Calculated properties

Crystal & Symmetry & Case & Theory & ⁶⁹Ga quadrupole coupling constant [MHz] & Quadrupole asymmetry parameter & Atomic spin population (Voronoi partitioning) [electrons] & net s-electron spin within the atom's projector augmented-wave sphere [electrons] & p-projected spin magnetization within the atom's PAW sphere [electrons] & d-projected spin magnetization within the atom's PAW sphere [electrons] \\
\hline
wurtzite GaN & P6$_{3}$mc & Ga$_{\mathrm{N}}$, charge +2, spin 1, about C3v symmetry, nucleus: Ga with 4 N at 1.92 to 1.95 Å, 5.01 Å from the atom with the most spin, mean of 6 alike & hybrid DFT (HSE06) & -9.50 & 0.54 & 0.007 & 0.002 & 0.004 & 0.003 \\